| Formula | Method | Remark | Result |
|---|---|---|---|
| Nb2O5 (100)/LaBO3 (011) junction | r2SCAN+rVV10 | - | W_sep 1.00 J/m^2; d_min (film–substrate) 2.11 Å; interface dipole 1.49 eV |
| InP0.875Sb0.125/Hg0.0625Cd0.9375S0.5Te0.5 on GaSb(110) | HSE06 + spin-orbit coupling | this method failed a lab check: barrier for electrons | CBO (Hg0.0625Cd0.9375S0.5Te0.5 − InP0.875Sb0.125) 0.318 eV |